Simulation summary

1. Sr-doped antipolar o-HfO2 (Pbca), Sr on 3.12% of cation sites, 1.56% compensating and 1.56% uncompensated V_O as fractions of O sites, zero pressure, one Hf31SrO62 SQS: r2SCAN+rVV10 effective coordination number of Sr 6.5, mean bond length of Sr 2.468 Å, effective coordination number of Hf 6.6, mean bond length of Hf 2.126 Å, effective coordination number of O 3.4, mean bond length of O 2.127 Å